Simulation summary

According to r²SCAN+rVV10, N/NiAl(110) with 4.3 N atoms nm⁻² adsorbed on the originally clean surface (A = 0.92 nm² per surface cell) (remark: a rebuilt layer, which a real surface needn't reach; from a provisional projection) has a post-modification mean ICOHP of surviving back bonds to Ni at surface Al bonded to 1 added N of -1.44 eV.